Simulation summary

formula; case; theory; remark; average reaction energy per adsorbate (uncoated surface and gas as reference, negative = favourable) [eV]
Al(111) (clean surface); ordered monolayer of the alkyne C8H6 (R-C≡CH → RCC* + ½ H2, R = phenyl), 4.84 molecules/nm², 2 per cell; optB88-vdW on rev-vdW-DF2 geometries; "not checked against measurements; a thicker slab binds a little more weakly"; -1.09
Pt(111) (clean surface); ordered monolayer of the alcohol C10H5F17O (R-OH → RO* + ½ H2, R = 1H,1H,2H,2H-perfluorodecyl), 3.75 molecules/nm², 1 per cell; optB88-vdW on rev-vdW-DF2 geometries; not checked against measurements; -0.71